DFT results

formula	symmetry	functional	result
Hf2WNi	P4/mmm	r²SCAN	mean Bader charge on hafnium atoms 1.27 e; mean Bader charge on tungsten atoms -1.31 e; mean Bader charge on nickel atoms -1.23 e
orthorhombic Gd8CrTe13Cl	No. 36	r²SCAN+rVV10	mean Bader charge on gadolinium atoms 1.73 e; mean Bader charge on chromium atoms 1.04 e; mean Bader charge on tellurium atoms -1.09 e; mean Bader charge on chlorine atoms -0.80 e
hexagonal Hf3Zr2Ge3	No. 193	r²SCAN	mean Bader charge on hafnium atoms 1.17 e; mean Bader charge on zirconium atoms 1.09 e; mean Bader charge on germanium atoms -1.90 e
cubic ScCo4Sn	No. 216	r²SCAN	mean Bader charge on scandium atoms 1.52 e; mean Bader charge on cobalt atoms -0.35 e; mean Bader charge on tin atoms -0.13 e
monoclinic Na5P3O10	No. 15	r²SCAN	mean Bader charge on sodium atoms 0.90 e; mean Bader charge on phosphorus atoms 3.85 e; mean Bader charge on oxygen atoms -1.60 e
orthorhombic C6H8N4	No. 33	r²SCAN+rVV10	mean Bader charge on carbon atoms 0.39 e; mean Bader charge on hydrogen atoms 0.35 e; mean Bader charge on nitrogen atoms -1.28 e
Ba2CaWO6	I4/m	r²SCAN	mean Bader charge on barium atoms 1.60 e; mean Bader charge on calcium atoms 1.57 e; mean Bader charge on tungsten atoms 3.13 e; mean Bader charge on oxygen atoms -1.32 e
cubic Na6NiCl8	No. 225	r²SCAN+U	mean Bader charge on sodium atoms 0.88 e; mean Bader charge on nickel atoms 1.19 e; mean Bader charge on chlorine atoms -0.81 e
CdSO4	Cmcm	r²SCAN	mean Bader charge on cadmium atoms 1.50 e; mean Bader charge on sulfur atoms 4.09 e; mean Bader charge on oxygen atoms -1.40 e
CsAuSe	Cmcm	r²SCAN+rVV10	mean Bader charge on cesium atoms 0.80 e; mean Bader charge on gold atoms -0.17 e; mean Bader charge on selenium atoms -0.63 e
orthorhombic TlNiO3	No. 62	r²SCAN+U	mean Bader charge on thallium atoms 1.65 e; mean Bader charge on nickel atoms 1.46 e; mean Bader charge on oxygen atoms -1.04 e
orthorhombic UHfS4	No. 74	r²SCAN+rVV10	mean Bader charge on uranium atoms 2.12 e; mean Bader charge on hafnium atoms 2.21 e; mean Bader charge on sulfur atoms -1.08 e